DFT results

monoclinic TaP4 in C2/c; PET-MAD-S 1.6 (machine-learned potential); Voigt–Reuss–Hill shear modulus: 86.74 GPa; polycrystalline Young's modulus (Hill): 212.7 GPa; Poisson's ratio (Hill): 0.226; isotropic aggregate V_P: 6.448 km/s; S-wave velocity of the polycrystalline material: 3.836 km/s; elastic Debye temperature θ_D: 490.1 K